According to harmonic transition-state theory on RPBE//rev-vdW-DF2, the reaction Co(tmeda)Cl2* → Co(tmeda)Cl* + Cl* on Co/Si-terminated CoSi2(110) (tmeda: tetramethylethylenediamine) has a log10 of the forward rate coefficient in s⁻¹ at 200 °C of 12.8, a log10 of the forward rate coefficient in s⁻¹ at 300 °C of 12.9, a log10 of the forward rate coefficient in s⁻¹ at 400 °C of 12.9, a log10 of the site-normalized backward rate constant in s⁻¹ at unit coverages, 300 °C of 5.5 and a log10 γ at 300 °C, γ = reaction probability per gas-surface collision of -7.3. At the HSE06 ΔSCF on r2SCAN+rVV10 geometries level, a surface Hf atom (bonded to 5 O and N, and to O of the adsorbate; 1.2 Å below the adsorbate-free surface's top heavy atom) beside reacted H2O (split into OH (on Hf) and H (on N)) on aminated monoclinic HfO2(001) (bridging NH2: 3.8 nm⁻², bridging OH: 3.8 nm⁻²) (θ = 0.95 nm⁻²) (remark: its lab check passed, but had no case like this; the surface is metastable, as it has a lower form; other products may be lower; less sure for a transition metal in a compound) shows a Hf 4f7/2 BE shift from the substrate signal of -0.03 eV. At the BEEF-vdW on rev-vdW-DF2 geometries level, an ordered monolayer of the phosphonic acid C12H27O3P (R-PO(OH)2 → RPO3H* + ½ H2, R = dodecyl) on clean Nb(110) (molecular coverage 3.72 nm⁻², 2 per periodic cell) (remark: this kind of calculation missed its lab check; such changes were mostly too negative) shows an overlayer-induced change in work function ΔW of -1.91 eV. At the PBEsol + Landauer transport level, the C54 TiSi2 (113) twin boundary with Ru substituting for Ti (solute loading 2.79 atoms nm⁻², a the shortest axis, c the longest) (remark: the same calculation in r2SCAN missed its lab check on pure metals' clean boundaries; the solute changed the boundary's structure; may not be converged) shows a solute contribution to the specific grain boundary resistance of 0.74 fΩ m², an AR of 2.40 fΩ m², a mean electron reflectivity of 59.1 % and a G/A (Landauer) of 0.2459 ×10¹⁵ S/m². At the DD-r2SCAN level, the aluminum-carbon pair (Al(Si)–C(i)) in elemental silicon (total magnetization (μB): 1 for q = 0, 0 for q = -1, metastable minimum for q = -1) shows a (0/1-) thermodynamic transition level above the valence band edge of 0.91 eV and a (0/1-) thermodynamic transition level below the conduction band edge of 0.24 eV. According to LAK on r2SCAN geometries, an O atom (bonded to 4 In; 2.95 Å from the defect) at an O vacancy (charge 0; the missing O was bonded to 3 In; nearest metals In at 1.8 Å, In at 1.9 Å, In at 2.2 Å, Zn at 3.4 Å and Zn at 3.5 Å) in amorphous In-Zn oxide (In:Zn = 5:1) (remark: such values missed their lab check; a learned potential made the glass; it may ionize in a larger cell; includes a lasting rearrangement of the glass) has a ¹⁷O NMR quadrupolar coupling parameter C_Q of -2.73 MHz. At the r2SCAN with a full core hole level, an O atom (neighbours In at 2.08 Å (which has 5 O), In at 2.16 Å (6 O), In at 2.17 Å (5 O)) in InGaZnO4 (amorphous, low density, 4.75 g/cm³) (quenched structure 5, no defects, broadening of 1 eV, energy axis shifted so the ZnO peak matches experiment) (remark: such values missed their lab check; a learned potential made the glass) shows a photon energy at which the O K-edge absorption cross section first reaches 0.25 Mb of 530.55 eV, a spectral centroid E_c of the oxygen K-edge absorption in the range 528 to 548 eV of 538.20 eV, an O K-edge XANES peak energy (peak 1 of 3) of 532.0 eV, an E_peak (O K-edge XAS, 2nd of 3 peaks) of 536.4 eV and an O K-edge XANES peak position (peak 3 of 3) of 539.2 eV. According to DFT (r2SCAN), a Ga atom (bonded to 5 O; 3.77 Å from the defect) at an O vacancy holding two H (charge +2; as one H on metal and a hydroxyl; the missing O was bonded to 3 Ga; nearest metals Ga at 1.8 Å, Ga at 1.8 Å, Ga at 2.3 Å, Ga at 2.9 Å and Ga at 3.3 Å) in amorphous Ga2O3 (remark: such values missed their lab check; a learned potential made the glass) has a ⁷¹Ga quadrupole coupling C_Q (eQV_zz/h) of -10.8 MHz and a quadrupolar asymmetry parameter η_Q of 0.41. According to r2SCAN with a full core hole, an O atom (of a hydroxyl; neighbours In at 2.09 Å (which has 5 O), In at 2.28 Å (6 O); H at 0.977 Å; 0.98 Å from the defect) at interstitial H (charge +1; as a hydroxyl; nearest metals In at 2.4 Å, In at 2.6 Å, Ga at 2.7 Å, In at 3.1 Å and In at 3.3 Å) in amorphous In-Ga-Zn oxide (In:Ga:Zn = 2:2:1) (remark: such values missed their lab check; a learned potential made the glass; includes a lasting rearrangement of the glass) has an O K-edge onset energy relative to that of the same atom in the defect-free cell of 1.47 eV and a ΔE_centroid (O K-edge XAS, relative to the same atom without the defect) of 1.05 eV. According to DFT (r2SCAN), an O atom (bonded to 4 In; 2.68 Å from the defect) at an O vacancy with one H 3.9 Å away (charge +1; as H on metal; the missing O was bonded to 1 In and 3 Zn; the metals nearest to the vacant site are Zn at 2.0 Å, Zn at 2.1 Å, Zn at 2.4 Å, In at 2.5 Å and In at 3.0 Å) in amorphous InGaZnO_x (In/Ga/Zn molar ratio 3/1/1) (remark: such values missed their lab check; a learned potential made the glass) has a ¹⁷O NMR quadrupolar coupling parameter C_Q of -2.30 MHz and a quadrupolar asymmetry parameter η_Q of 0.35. According to rev-vdW-DF2, the band of the rock of CH3 bonded to N (the highest in wavenumber of 3 such; 3 modes per cell) at the reacting site after the step O-H* + Mo(NMe2)4 → O-Mo(NMe2)3* + HNMe2 on α-cristobalite SiO2(101) with 4.9 single silanols per nm² (1.6 nm² cell) (remark: such values missed their lab check in r2SCAN+rVV10; the product may have lower forms) has an intensity-weighted centroid of the harmonic frequencies of 1216 cm^-1. According to r2SCAN+rVV10//rev-vdW-DF2, the splitting of adsorbed H2 into 2 adsorbed hydrogen atoms on the ruthenium (10-15) surface bearing 2.4 acetylacetonate groups per square nanometer (1.69 nm² cell, acac: acetylacetonate) (remark: not checked against measurements; it may split as it lands) has a reaction energy E_rxn, non-interacting separate adsorbates of -0.51 eV.